DFT results

We ran LDA on the (110) face of Ti₃MoCu₂ (space group No. 123) (8.9 Å film) and found that its work function is 4.60 eV.
We ran rev-vdW-DF2 on the (101̄0) face of Ag₅Al (space group No. 164) (10.0 Å film) and found that its work function is 4.46 eV.
We ran r2SCAN on the (112̄0) face of MgTi₅ (space group No. 187) (7.3 Å film) and found that its work function is 3.39 eV.
We ran r2SCAN on the (112̄0) face of La₂PtPd (space group No. 166) (4.2 Å film) and found that its work function is 3.20 eV.
When the (100) face of UBiTe (space group No. 129) (10.9 Å film) is calculated with PBEsol+D4, the work function is 3.93 eV.
We ran optB88-vdW on the (11-20) surface of Sr3Ca5 (space group R-3m) (6.0 Å film) and found that its work function is 2.57 eV.
We ran r2SCAN+SOC on the (101̄1) face of RhPt (space group No. 166) (7.0 Å film) and found that its work function is 5.33 eV.
We ran HSE06 on a (112̄0)-oriented slab of BaLaPd₂Ga₂ (about 9 Å thick, with Sn for the outermost Ga) and found that its work function is 3.52 eV.